DFT results

According to rev-vdW-DF2, cyclo[CH(SiCl3)CHCHCHCH]* ⟶ (Cp)* + SiCl3* on NiSi(111) with mixed Ni/Si termination has a d_TS(Si-C), breaking bond of 2.25 Å, a rigid-slab imaginary frequency at the first-order saddle point, given as a positive number of 192 cm^-1, a Bader charge on the adsorbate in the transition state (net) of -2.28 e and a ZPVE correction to the forward barrier height of -0.06 eV.